## Ta9VMo6 in No. 8, close pair
PET-OMat-S (machine-learned potential) results
pair interaction energy E_int (negative values indicate attraction): -0.056 eV

## Mo3IrPt2(100) in No. 10, 9.7 Å film
DFT-LDA results
remark: doubtful: it includes the strain energy of another functional's geometry
surface formation energy: 3.0 J/m²